Simulation summary

1. (100)-oriented tetragonal Ge₃Si₂Sn surface (space group I-4m2), 6.1 Å slab, dangling bonds saturated with H: PBEsol E_surf with the bulk solid and H₂ molecules as reference states 0.292 J m-2
2. (11-20)-oriented rhombohedral ordered Si₀.₅Ge₀.₅ surface (space group R-3m), 9.9 Å slab, dangling bonds saturated with H: PBEsol (remark: doubtful: it includes the strain energy of another functional's geometry) E_surf with the bulk solid and H₂ molecules as reference states 0.264 J m-2
3. C (space group Fd-3m), (111) surface, 4.1 Å film, hydrogen-capped: PET-OMat-S (machine-learned potential) E_surf with the bulk solid and H₂ molecules as reference states -1.005 J m-2
4. (10-10)-oriented 4H-silicon carbide surface, 5.4 Å slab, dangling bonds saturated with H: PBE E_surf with the bulk solid and H₂ molecules as reference states -0.069 J m-2